At the DFT-HSE06 level, a neutral Ge vacancy (site 4 of 9) in Sn3Ge9Si2 (space group P1) (28-atom cell) shows a calculated E_gap (HOMO-LUMO) of 0.000 eV. At the PET-OMAD-S+D3(BJ) (machine-learned potential) level, Rb₂K₂Ag₂AsP (space group Pm) shows an E_mix (ref. RbKAgP and RbKAgAs, both P21/m) of 1.114 meV per atom. According to DFT-PBEsol, Fe₇Si(100) surface (space group I4/mmm) (5.9-Å-thick slab) has a calculated bandgap energy of 0.00 eV. According to DFT-PBEsol, BaMoFeP₂(100) surface (space group I4̄m2) (3.9-Å-thick slab) has a DOS near EF (about ±0.2 eV) of 0.913 states/eV per atom, a spin polarization around the Fermi energy of 9.64 % and a largest single-site spin moment (m_max) of 2.066 μ_B. At the DFT-HSE06 level, SrMg₂Rh (space group Cmcm) (remark: doubtful: it includes the strain energy of another functional's geometry) shows a formation energy from the elements of -0.39 eV per atom. According to r²SCAN+SOC, PdPtGe (space group P4/nmm) has a formation energy from the elements of -0.44 eV per atom. At the DFT-HSE06 level, a Hg atom occupying a Cu lattice site (HgCu) in CuIn₃As₂Te₂ (space group P4̄m2) (1 out of 4) shows a calculated widest band gap in the vicinity of the Fermi level of 0.327 eV and a calculated E_gap (HOMO-LUMO) of 0.000 eV. According to N12-SX, SnGe₂Se₂Te(010) surface (space group Cmc2₁) (9.1-Å-thick slab) has a calculated bandgap energy of 1.13 eV. At the r²SCAN+D3(BJ) level, a Te atom occupying a Se lattice site (TeSe) (site 3 of 3) in titanium triselenide (space group P2₁/m) (1 out of 24) shows a substitution energy of 0.78 eV. According to SOGGA, Pd₇InSb₂(100) surface (space group I4/mmm) (8.0-Å-thick slab) has a work function φ of 4.47 eV. According to HSEsol, the (100) surface of Cd2STe (space group Pmn21) (10.9 Å film) has an electron affinity of 3.94 eV. At the DFT-HSE06 level, a (110) slab of BaGa₂Al₄ (thickness: approx. 9 Å, indexing: ordered cell) shows a work function φ of 3.93 eV. According to DFT (LDA), a neutral missing Mg atom (VMg) in SrMg₂WN₄ (space group Pmn2₁) (simulation box of 32 atoms) has a net spin magnetic moment per cell of 1.996 μ_B and a largest single-site spin moment (m_max) of 0.284 μ_B. According to DFT-HSE06, a (110) slab of Ag₃Cu (slab thickness ca. 8 Å, Miller indices {100} in the underlying cubic lattice, Cd substitution at the outermost Ag positions) (remark: doubtful: the k-mesh, or the interpolation on it, may be too coarse) has a work function φ of 4.05 eV. At the DFT-r2SCAN level, MoRh₃Al₂(110) surface (space group P4/mmm) (8.1-Å-thick slab) shows a surface energy of 2.36 J/m2. According to MS-PBEl, MoCr(110) surface (space group Pm3̄m) (10.5-Å-thick slab) (remark: doubtful: it includes the strain energy of another functional's geometry) has a surface energy of 3.16 J/m2. According to PET-OMat-S (machine-learned potential), Hf₂ZrNbN₃(112̄0) surface (space group R3m) (7.9-Å-thick slab) has a surface energy of 1.91 J/m2. According to HISS, CaYPS (space group R3m) has a c33 of 127.3 GPa, a c44 of 54.11 GPa, a Hill-averaged Poisson ratio of 0.211, a speed of sound (longitudinal, polycrystalline) of 6.403 km/s, a speed of sound (shear waves, polycrystal) of 3.874 km/s and a θD from elastic constants of 446.6 K. At the DFT-PBEsol level, an ultrathin sheet of CuC₄N₂H₄Cl₂ shows a largest single-site spin moment (m_max) of 0.531 μ_B. According to PET-OMat-S (machine-learned potential), CuHgInTe₃ (space group Cm) has a bulk elastic modulus of 38 GPa. According to SevenNet-l3i5 (machine-learned potential), a Fe atom occupying a Ni lattice site (FeNi) (next to 8 Ni and 4 Ti) in Ti₃Ni₁₃ (space group P6̄m2) (1 out of 39) has a substitution energy of 0.63 eV. According to DFT-r2SCAN, the (100) surface of ZrTiTe3 (space group P21/m) (13.5 Å film) has a DOS near EF (about ±0.2 eV) of 0.761 states/eV per atom. According to DFT-PBEsol, CoCu₂Al₃(112̄0) surface (space group P3m1) (5.4-Å-thick slab) has a net spin moment of 0.15 μB/atom. According to DFT-r2SCAN, VMo₂C₂(112̄0) surface (space group R3̄m) (5.9-Å-thick slab) has a work function φ of 4.06 eV. At the r²SCAN+SOC level, CaPd4In2Sn (space group R-3m) shows a DOS near EF (about ±0.4 eV) of 0.332 states/eV per atom. At the DFT-PBEsol level, a Re atom occupying a Mg lattice site (ReMg) (4-fold site) in magnesium orthosilicate (space group Cmc2₁) (1 out of 12) shows a calculated widest band gap in the vicinity of the Fermi level of 1.996 eV and a calculated E_gap (HOMO-LUMO) of 0.398 eV. Measurements on undoped Mg2SiO4 (forsterite, Pnma) find a band gap of 8.7 eV (300 K, normal-incidence specular reflectance). At the PBEsol+D3 level, neutral interstitial F (Fᵢ) in CuInAl₄O₈ (space group F4̄3m) (simulation box of 28 atoms) shows a calculated widest band gap in the vicinity of the Fermi level of 0.746 eV and a calculated E_gap (HOMO-LUMO) of 0.034 eV. At the SOGGA11 level, CsRbK₂Pt₂Te₄ (space group C2) shows a θD from elastic constants of 106.6 K. According to BEEF-vdW, V₃Mo₄(100) surface (space group I4/mmm) (6.1-Å-thick slab) has a DOS near EF (about ±0.2 eV) of 1.250 states/eV per atom. According to rVV10, Hf₃S₄Se₂ (space group P31m) has a calculated bandgap energy of 0.82 eV. According to PBEsol+D3(BJ), a neutral Cs-on-Rb antisite in CsRbHgTe (space group F-43m) (32-atom cell, from the pure elements) (remark: doubtful: it includes the strain energy of another functional's geometry) has an E_form of -0.20 eV. According to MACE-MPA-0 (machine-learned potential), a neutral La vacancy in LaOH (space group R-3m) (24-atom cell, from the pure elements) has an E_form of 9.27 eV.